Calculated properties

When polar orthorhombic (Pca21) HfO₂ with Ce on 6.25% of the cation sites ((111) film at +1% biaxial strain, one quasi-random Hf30Ce2O64 cell, uniform polarization reversal with the polar and spacer layers swapping roles) is calculated with r2SCAN (remark: not checked against measurements), the energy of the reversed state relative to the start, with the dopants left in place is 0.0 meV per formula unit and the spontaneous polarization (half the charge switched along c) is 47.2 μC/cm².